DFT results

Task: estimate the HSE06 result for Sc$_{2}$ZrS$_{5}$ (space group C2/m).
Answer: calculated minimum direct band gap 2.15 eV